First-principles data

When an intermediate in the gas-phase ligand-exchange reaction WOF₄ + AlI₃ → WOF₃I + AlFI₂ (off-pathway species, S = 0, with both reactant-side and product-side bonds) is calculated with ωB97X-D3(BJ), the W-F distance (bond that the reaction breaks) is 2.04 Å, the W-F Mayer bond order (bond that the reaction breaks) is 0.48, the Al-I distance (bond that the reaction breaks) is 2.56 Å, the Al-I Mayer bond order (bond that the reaction breaks) is 0.81, the W-I distance (bond that the reaction forms) is 2.98 Å and the W-I Mayer bond order (bond that the reaction forms) is 0.47.